Computed values

CoNiVSi3 in I212121
functional: DFT-PBEsol
Voigt–Reuss–Hill shear modulus: 95.84 GPa
E_VRH: 246.3 GPa
ω_max(Γ) of the simulation cell: 419.9 cm⁻¹
ΔE_mix vs. P-4m2 Co2VSi3 and P-4m2 Ni2VSi3: -42.94 meV atom⁻¹
νH: 0.285
longitudinal wave velocity of the polycrystalline aggregate: 7.663 km s⁻¹

Be2PN3 in Cmc21
functional: PET-MAD-S 1.6+D3(BJ) (machine-learned potential)
Voigt–Reuss–Hill shear modulus: 197.0 GPa
E_VRH: 460.6 GPa
νH: 0.169
longitudinal wave velocity of the polycrystalline aggregate: 12.29 km s⁻¹
vt (polycrystal): 7.752 km s⁻¹
θD from elastic constants: 1287 K

BaCuIn5 in P4/mmm
functional: MACE-MPA-0 (machine-learned potential)
Voigt–Reuss–Hill shear modulus: 18.21 GPa
E_VRH: 46.86 GPa
elastic stiffness coefficient c11: 59.40 GPa
elastic stiffness coefficient c12: 26.05 GPa
elastic stiffness coefficient c13: 23.58 GPa
elastic stiffness coefficient c33: 64.09 GPa

K4HCl2Br in P2/m
functional: PET-OMAD-S+D3(BJ) (machine-learned potential)
Voigt–Reuss–Hill shear modulus: 9.67 GPa
E_VRH: 24.46 GPa
νH: 0.265
longitudinal wave velocity of the polycrystalline aggregate: 3.676 km s⁻¹
vt (polycrystal): 2.078 km s⁻¹
θD from elastic constants: 225.0 K

As4S7 in P-1
functional: rVV10
Voigt–Reuss–Hill shear modulus: 11.39 GPa
E_VRH: 29.02 GPa
νH: 0.274

TiIrP in P-62m
functional: DFT-PBEsol
Voigt–Reuss–Hill shear modulus: 100.5 GPa
E_VRH: 265.0 GPa
elastic stiffness coefficient c11: 416.9 GPa
elastic stiffness coefficient c12: 185.2 GPa
elastic stiffness coefficient c13: 171.1 GPa
elastic stiffness coefficient c33: 327.4 GPa

ZrNb2Mn in Immm
functional: MACE-MPA-0 (machine-learned potential)
Voigt–Reuss–Hill shear modulus: 44.47 GPa
E_VRH: 121.0 GPa
νH: 0.361
longitudinal wave velocity of the polycrystalline aggregate: 5.052 km s⁻¹
vt (polycrystal): 2.358 km s⁻¹
θD from elastic constants: 306.0 K

Cd3ZnS3Se in Pm
functional: MACE-MPA-0 (machine-learned potential)
Voigt–Reuss–Hill shear modulus: 17.08 GPa
E_VRH: 46.02 GPa
νH: 0.347
longitudinal wave velocity of the polycrystalline aggregate: 3.942 km s⁻¹
vt (polycrystal): 1.907 km s⁻¹
θD from elastic constants: 216.7 K

Y3Ru2Au in P4/mmm
functional: PET-OMat-S (machine-learned potential)
Voigt–Reuss–Hill shear modulus: 37.06 GPa
E_VRH: 98.74 GPa
elastic stiffness coefficient c11: 175.0 GPa
elastic stiffness coefficient c12: 66.22 GPa
elastic stiffness coefficient c13: 63.57 GPa
elastic stiffness coefficient c33: 149.1 GPa

Mg2Sc6BO in Fm-3m
functional: SevenNet-0 (machine-learned potential)
Voigt–Reuss–Hill shear modulus: 17.27 GPa
E_VRH: 48.66 GPa
elastic stiffness coefficient c11: 119.1 GPa
elastic stiffness coefficient c12: 73.60 GPa
elastic stiffness coefficient c44: 14.35 GPa
νH: 0.409

BSi2P in I-42d
functional: PET-OMAD-S (machine-learned potential)
Voigt–Reuss–Hill shear modulus: 83.99 GPa
E_VRH: 203.7 GPa
elastic stiffness coefficient c11: 203.4 GPa
elastic stiffness coefficient c12: 77.07 GPa
elastic stiffness coefficient c13: 76.26 GPa
elastic stiffness coefficient c33: 198.1 GPa

CsNO3 (caesium nitrate) in R3m
functional: DFT-PBEsol
Voigt–Reuss–Hill shear modulus: 4.82 GPa
E_VRH: 12.79 GPa
elastic stiffness coefficient c11: 29.00 GPa
elastic stiffness coefficient c12: 12.72 GPa
elastic stiffness coefficient c13: 10.88 GPa

ZnMg3SeTe2S in Pm
functional: PET-MAD-S 1.6 (machine-learned potential)
Voigt–Reuss–Hill shear modulus: 18.68 GPa
E_VRH: 49.20 GPa
ω_max(Γ) of the simulation cell: 327.8 cm⁻¹
ΔE_mix vs. Pmm2 ZnMg3SeTe3 and Pmm2 ZnMg3SeS3: 23.84 meV atom⁻¹
νH: 0.317
longitudinal wave velocity of the polycrystalline aggregate: 4.288 km s⁻¹

Zr5NbN6 in P-6m2
functional: SevenNet-l3i5 (machine-learned potential)
Voigt–Reuss–Hill shear modulus: 128.0 GPa
E_VRH: 327.6 GPa
elastic stiffness coefficient c11: 416.6 GPa
elastic stiffness coefficient c12: 166.7 GPa
elastic stiffness coefficient c13: 149.3 GPa
elastic stiffness coefficient c33: 471.1 GPa

Li3BiS4 in I-42m
functional: PET-OMAD-S (machine-learned potential)
Voigt–Reuss–Hill shear modulus: 14.18 GPa
E_VRH: 36.83 GPa
elastic stiffness coefficient c11: 42.92 GPa
elastic stiffness coefficient c12: 25.54 GPa
elastic stiffness coefficient c13: 24.14 GPa
elastic stiffness coefficient c33: 41.64 GPa

Cs2KNaOAt2 in Immm
functional: DFT-HSE06
Voigt–Reuss–Hill shear modulus: 4.26 GPa
E_VRH: 11.35 GPa
ω_max(Γ) of the simulation cell: 275.3 cm⁻¹
νH: 0.332
longitudinal wave velocity of the polycrystalline aggregate: 1.948 km s⁻¹
vt (polycrystal): 0.976 km s⁻¹

SrVNO2 in P4mm
functional: DFT-HSE06
Voigt–Reuss–Hill shear modulus: 52.62 GPa
E_VRH: 134.0 GPa
ω_max(Γ) of the simulation cell: 1059 cm⁻¹
νH: 0.273

CdHgZn3Te5 in Imm2
functional: PET-OMAD-S (machine-learned potential)
Voigt–Reuss–Hill shear modulus: 17.95 GPa
E_VRH: 47.52 GPa
νH: 0.324
longitudinal wave velocity of the polycrystalline aggregate: 3.317 km s⁻¹
vt (polycrystal): 1.694 km s⁻¹
θD from elastic constants: 180.9 K

HfRu2Si2 in I4/mmm
functional: PET-OMat-S (machine-learned potential)
Voigt–Reuss–Hill shear modulus: 73.47 GPa
E_VRH: 195.6 GPa
elastic stiffness coefficient c11: 285.8 GPa
elastic stiffness coefficient c12: 142.6 GPa
elastic stiffness coefficient c13: 142.8 GPa
elastic stiffness coefficient c33: 305.5 GPa

Cs2La2ZnCdSe6 in Amm2
functional: PET-OMat-S+D3(BJ) (machine-learned potential)
Voigt–Reuss–Hill shear modulus: 12.81 GPa
E_VRH: 32.27 GPa
νH: 0.259
longitudinal wave velocity of the polycrystalline aggregate: 2.788 km s⁻¹
vt (polycrystal): 1.590 km s⁻¹
θD from elastic constants: 164.6 K

SrNb2O6 in C2/m
functional: DFT-HSE06
Voigt–Reuss–Hill shear modulus: 48.81 GPa
E_VRH: 125.4 GPa
ω_max(Γ) of the simulation cell: 882.4 cm⁻¹
νH: 0.284
longitudinal wave velocity of the polycrystalline aggregate: 5.907 km s⁻¹
vt (polycrystal): 3.243 km s⁻¹

Rh2PtNiAl4 in R-3m
functional: MACE-MPA-0 (machine-learned potential)
remark: doubtful: the cell is unstable against strain in DFT
Voigt–Reuss–Hill shear modulus: 51.20 GPa
E_VRH: 140.9 GPa
elastic stiffness coefficient c11: 292.2 GPa
elastic stiffness coefficient c12: 150.0 GPa
elastic stiffness coefficient c13: 126.3 GPa
elastic stiffness coefficient c33: 312.7 GPa

Ba4S3O in C2/m
functional: PET-MAD-S 1.6 (machine-learned potential)
Voigt–Reuss–Hill shear modulus: 17.45 GPa
E_VRH: 46.39 GPa
νH: 0.329
longitudinal wave velocity of the polycrystalline aggregate: 3.826 km s⁻¹
vt (polycrystal): 1.930 km s⁻¹
θD from elastic constants: 209.0 K

rhombohedral barium metatitanate, pressurized to 15 GPa
functional: DFT-PBEsol
Voigt–Reuss–Hill shear modulus: 143.0 GPa
E_VRH: 359.1 GPa
elastic stiffness coefficient c11: 435.0 GPa
elastic stiffness coefficient c12: 149.0 GPa
elastic stiffness coefficient c13: 149.2 GPa
elastic stiffness coefficient c33: 434.2 GPa
lab value: BaTiO3 (P4mm) at ambient pressure: Young's modulus 118 GPa (ceramic); BaTiO3 (tetragonal, P4mm) at ambient pressure: shear modulus 67 GPa (polycrystal, 293 K, isotropic average from single-crystal data)

Zn2Hf2SO5 in P1
functional: MACE-MPA-0 (machine-learned potential)
Voigt–Reuss–Hill shear modulus: 59.02 GPa
E_VRH: 156.5 GPa
ω_max(Γ) of the simulation cell: 681.7 cm⁻¹
νH: 0.326
longitudinal wave velocity of the polycrystalline aggregate: 5.493 km s⁻¹
vt (polycrystal): 2.790 km s⁻¹

Cd2Hg3Te5 in R3m
functional: DFT-PBEsol
Voigt–Reuss–Hill shear modulus: 14.02 GPa
E_VRH: 37.83 GPa
elastic stiffness coefficient c11: 64.95 GPa
elastic stiffness coefficient c12: 32.57 GPa
elastic stiffness coefficient c13: 28.06 GPa
elastic stiffness coefficient c33: 68.14 GPa

Ti5Pd in P4/mmm
functional: PET-OMAD-S (machine-learned potential)
remark: doubtful: it relaxed to a cell whose proportions differ from the given one's by over 8%
Voigt–Reuss–Hill shear modulus: 30.88 GPa
E_VRH: 84.91 GPa
elastic stiffness coefficient c11: 153.0 GPa
elastic stiffness coefficient c12: 87.49 GPa
elastic stiffness coefficient c13: 105.9 GPa
elastic stiffness coefficient c33: 118.6 GPa

YInSe2 in Amm2
functional: DFT-r2SCAN
Voigt–Reuss–Hill shear modulus: 36.29 GPa
E_VRH: 91.02 GPa
νH: 0.254
longitudinal wave velocity of the polycrystalline aggregate: 4.218 km s⁻¹
vt (polycrystal): 2.422 km s⁻¹
θD from elastic constants: 276.6 K

NaZr2AsTe2 in R-3m
functional: MACE-MPA-0 (machine-learned potential)
Voigt–Reuss–Hill shear modulus: 24.79 GPa
E_VRH: 63.08 GPa
elastic stiffness coefficient c11: 84.54 GPa
elastic stiffness coefficient c12: 33.78 GPa
elastic stiffness coefficient c13: 29.03 GPa
elastic stiffness coefficient c33: 66.70 GPa

AlPSe4 in I-4
functional: MACE-MPA-0 (machine-learned potential)
Voigt–Reuss–Hill shear modulus: 10.81 GPa
E_VRH: 27.02 GPa
elastic stiffness coefficient c11: 33.22 GPa
elastic stiffness coefficient c12: 3.27 GPa
elastic stiffness coefficient c13: 15.73 GPa
elastic stiffness coefficient c33: 28.40 GPa

Rb4Ta3NbO12 in Im-3m
functional: DFT-PBEsol
Voigt–Reuss–Hill shear modulus: 129.7 GPa
E_VRH: 319.1 GPa
elastic stiffness coefficient c11: 421.8 GPa
elastic stiffness coefficient c12: 84.68 GPa
elastic stiffness coefficient c44: 108.7 GPa

Ba3SnS4 in Pmm2
functional: AM05
Voigt–Reuss–Hill shear modulus: 22.21 GPa
E_VRH: 57.00 GPa
νH: 0.283
longitudinal wave velocity of the polycrystalline aggregate: 4.068 km s⁻¹
vt (polycrystal): 2.238 km s⁻¹